{"compound": "Al₂SiS", "space_group": "I4̄2d", "method": "r2SCAN + spin-orbit coupling", "undoped conductivity over relaxation time (900 K) [×10¹⁸ per Ω m s]": 0.0022}